Within DFT-PBEsol, Li<sub>2</sub>Sn<sub>3</sub>PbCl<sub>10</sub> (P1, no. 1) (remark: doubtful: the cell and its end members may not have kept one structure) is found to have a mixing enthalpy with respect to P1 LiSn<sub>2</sub>Cl<sub>5</sub> and P1 LiPb<sub>2</sub>Cl<sub>5</sub> of 0.353 meV atom⁻¹.